First-principles data

According to HSE06, a C–W defect pair (C_{O}–W_{Hf}) in m-hafnium oxide (remark: the host may rearrange around C_O–W_Hf(+7); C_O–W_Hf(+7) may not be converged; C_O–W_Hf can rearrange into a lower defect) has an E_bind for (C_{O}-W_{Hf})••••••• formed from C_{O}••••• + W_{Hf}•• (> 0 is attractive) of -1.20 eV.